We ran PBE0-D3(BJ) on the gas-phase reaction CHCNH2 → CHCNH + H and found that its reaction enthalpy at 298 K is 341.0 kJ/mol and its reaction entropy at 298 K and 1 bar is 116 J/(mol K).

When the wet-etch step in which HF and H₃O⁺ in water jointly break the Mo-O bond of the MoO₃ cluster model MoO₂(OH)-OMoO₂OH (1 M pre-complexed etchant, +3 explicit H2O, new metal-ligand bond forms first) is calculated with ωB97M-V/SMD//B3LYP-D4 (remark: this method missed its lab check; includes the metal's uptake of water; the metal may hold too few waters; forms with a further bridge, which can be much lower, were left out), the electronic energy of the product complex relative to the separated reactants is -49.1 kJ/mol.

When Rh on Ti's site in TiSi2 [Fddd] (with a the shortest axis and c the longest) is calculated with RPBE (remark: not checked against measurements), the formation energy relative to that of Rh's most stable site (extreme Ti-rich limit, where a native defect costs no energy) is 0.52 eV, the formation energy relative to that of Rh's most stable site (extreme Si-rich limit, where a native defect costs no energy) is 0.00 eV and the formation energy relative to that of Rh's most stable site (chemical potentials midway between their two extremes) is 0.00 eV.

We ran ωB97M-V/SMD//B3LYP-D4 with 12 explicit outer waters on the aqueous-phase ligand exchange [Ni(H₂O)₆]²⁺ + C₇H₅N₂⁻ → [Ni(C₇H₅N₂)(H₂O)₅]⁺ + H₂O (ligand, in any protonation state: benzimidazole) (remark: this method missed its lab check; the method's mean absolute error on like measurements is 1.8 log units) and found that its log10 of the binding constant at 25 °C is 9.9 and its standard Gibbs energy of reaction at 25 °C is -56.2 kJ/mol.

When monoclinic (P21/c) ZrO2 with Sc on 6.25% of the cation sites and compensating vacancies on 1.56% of the O sites (clamped to the polar phase's (001) plane at +2% biaxial strain, in its own lowest orientation, one quasi-random Zr30Sc2O63 cell) is calculated with r²SCAN (remark: not checked against measurements), the mean static permittivity (at fixed strain) is 19.7, the static permittivity normal to the film (at fixed strain, with its long axis in the film's plane and its twofold axis in the film's plane) is 21.9, the mean optical permittivity is 4.79, the lowest principal static permittivity (at fixed strain) is 16.9, the middle principal static permittivity (at fixed strain) is 20.2 and the highest principal static permittivity (at fixed strain) is 21.9.

We ran transition-state theory on rev-vdW-DF2//r2SCAN+rVV10 on the reaction AsH3 → AsH2* + H* (opening one of the surface's Si-Si bonds) on Si(100)-(2×1), with one H on each dimer atom (1.18 nm² cell, gas at 10 Pa) (remark: this method missed its lab check on sticking probabilities) and found that its Arrhenius activation energy of the reaction from the adsorbed state (250 °C) is 1.68 eV, its log10 of the rate constant of the reaction from the adsorbed state in s⁻¹ (250 °C) is -4.5, its log10 of the reverse rate constant in s⁻¹ (250 °C) is -5.9 and its log10 of the reaction probability per collision (250 °C) is -18.1.

When an unsupported (111) thin film of fluorite-structured CeO₂ (Fm-3m) with 6 cation layers (clean surface) is calculated with r2SCAN+rVV10 (remark: not checked against measurements), the spacing between cation layers 1 and 2 (counted from the surface, mean of both faces) is 3.111 Å, the spacing between cation layers 2 and 3 (counted from the surface, mean of both faces) is 3.135 Å and the spacing between cation layers 3 and 4 (counted from the surface, mean of both faces) is 3.133 Å.

When HI adsorbed on the clean RuAl(110) surface (intact molecule, surface coverage 1.00 nm^-2) is calculated with r2SCAN+rVV10 (remark: at best metastable, as a reacted form is lower in r2SCAN+rVV10), the shortest bond from adsorbate I to surface Ru is 2.72 Å and the largest change in I-H bond length on adsorption is 0.063 Å.

When the gas-phase reaction NbPhCl4 → NbCl4 + Ph is calculated with PBE0-D3(BJ) (remark: not checked against measurements), the bond dissociation enthalpy at 298 K is 200.4 kJ/mol and the reaction entropy at 298 K and 1 bar is 182 J/(mol K).

When the dissociation of [Ge(C₆H₅O₇)(OH)₂(H₂O)]⁻ into [Ge(C₆H₄O₇)(OH)₂(H₂O)]²⁻ and H⁺ in water (ligand, in any protonation state: citrate) is calculated with ωB97M-V/C-PCM//B3LYP-D4 with no outer waters and a literature proton hydration energy (remark: the same calculation in ωB97M-V/SMD missed its lab check), the pKa at 25 °C is 6.6.

When the aqueous conversion of [Cr(C4H4O6)(H2O)4]⁺ (octahedral, quartet, ligand bound by 1 alcohol O and 1 carboxyl O, protonated at alcohol O and carboxyl O) to [Cr(C4H4O6)(H2O)3]⁺ (octahedral, quartet, ligand bound by 1 alcohol OH and 2 carboxyl O, protonated at alcohol O and coordinated alcohol O) (balanced by liquid water; ligand, in any protonation state: L-tartrate) is calculated with PBE0-D3(BJ)/SMD//B3LYP-D4 with no outer waters (remark: not checked against measurements), the standard Gibbs energy change at 25 °C is 5.4 kJ/mol.

We ran r²SCAN on an extra O atom in amorphous Ta50C25N25 (mean over cells, without zero-point energy) (remark: not checked against measurements; a saddle's energy may be too low, if the glass itself settled; for H in metallic glasses such barriers are mostly above the measured ones; a learned potential made the glass) and found that its activation energy of permeation (per atom, from triplet O2 gas) is -1.44 eV.